Computed values

When alpha-sodium aluminate [R-3m] is calculated with DFT (r2SCAN), the maximum directional lattice thermal conductivity at room temperature from the Boltzmann transport equation with r2SCAN is 27.84 W m⁻¹ K⁻¹.
When zircon-type BVO is calculated with DFT (r2SCAN), the maximum directional lattice thermal conductivity at room temperature from the Boltzmann transport equation with r2SCAN is 2.50 W m⁻¹ K⁻¹.
When Sr2Sn [Pnma] is calculated with DFT (r2SCAN), the maximum directional lattice thermal conductivity at room temperature from the Boltzmann transport equation with r2SCAN is 1.08 W m⁻¹ K⁻¹.
We ran DFT (r2SCAN) on half-Heusler BiDyNi and found that its maximum directional lattice thermal conductivity at room temperature from the Boltzmann transport equation with r2SCAN is 10.48 W m⁻¹ K⁻¹ and its r2SCAN isotope effect P = (κ_pure − κ_nat)/κ_nat on the lattice thermal conductivity at room temperature is 0.95 %.